Computed values

DFT-PBEsol gives cubic aluminum selenide (Al5Se8) (F-43m) a net magnetic moment μ of 0.0 μB per atom.